Calculated properties

Crystal  System  Functional  Remark  O K-edge XANES onset shift (same atom, with defect minus without) [eV]  O K-edge absorption centroid shift relative to the same atom without the defect [eV]
InGaZnO$_4$ in a low-density amorphous state at 5.24 g/cm³  O atom (neighbours Ga at 1.79 Å (which has 4 O), Ga at 1.79 Å (4 O); 2.98 Å from the defect) at an O vacancy (charge +2; the missing O was bonded to 2 In and 2 Zn; nearest metals Zn at 2.3 Å, Zn at 3.1 Å, In at 3.1 Å and In at 3.2 Å)  r2SCAN with a full core hole  such values missed their lab check; a learned potential made the glass  -0.98  -0.49